First-principles data

A substitutional aluminum impurity complexed with a substitutional sulfur impurity in diamond (C) (charge 0, spin 1/2, about Cs symmetry, nucleus: C with 4 C at 1.48 to 1.55 Å, 2.64 Å from the atom with the most spin, mean of 2 alike) was studied in r²SCAN on HSE06 geometries (remark: in a test radical the isotropic part was over 25% off the all-electron value), where its ¹³C Fermi contact term a equals 8.09 MHz and its b(¹³C) (where A∥ = a + 2b) equals 2.89 MHz.

Within DD-PBE0 on HSE06 geometries, magnesium on the silicon site complexed with phosphorus on the carbon site in 4H-SiC (4H polytype, charge +2, spin 3/2, on the quasi-cubic site of C and the quasi-cubic site of Si, about C3v symmetry, nucleus: C with 4 Si at 1.93 to 1.97 Å and 1 Mg at 2.36 Å, 3.15 Å from the atom with the most spin) is found to have a ¹³C Fermi contact term a of 9.18 MHz, a b(¹³C) (where A∥ = a + 2b) of -0.75 MHz and a local spin population from Voronoi analysis of 0.061 electrons.